| Crystal | Symmetry | Case | Theory | Remark | Result |
|---|---|---|---|---|---|
| bromine atom replacing selenium in a free-standing InSe monolayer | - | - | r2SCAN+rVV10+SOC | a shallow level, mostly set by the cell's size; depends on the cell's size; such values missed their lab check | transition level above valence band (+1/0) 1.67 eV; transition level below conduction band (+1/0) 0.38 eV; transition level relative to the vacuum level (+1/0) -4.57 eV |
| 4H-SiC | P63mc | Be on C's site, on the quasi-cubic site of C, net spin 0 μB at charge +4 and 1 μB at charge +3 | DD-r2SCAN | it has rearranged away from the named sites; an unsure charge correction | transition level above valence band (+4/+3) 0.81 eV; transition level below conduction band (+4/+3) 2.69 eV |
| α-Al₂O₃ | - | Ir_Al, total magnetic moment 1 μB for q = -1 and 2 μB for q = -2 | DD-r2SCAN | one charge is never the lowest (negative U); the spin is unsure | transition level above valence band (-1/-2) 8.02 eV; transition level below conduction band (-1/-2) 2.13 eV |
| wurtzite AlN | P63mc | interstitial Au | G₀W₀@r2SCAN + r2SCAN relaxation energies | a lower state may be missing; spin-orbit coupling matters here, and is left out; less sure for a partly filled d or f shell; an unsure finite-size correction; the host's gap may be too narrow; not converged with the cell's size; not checked against measurements | transition level above valence band (+2/+1) 0.25 eV |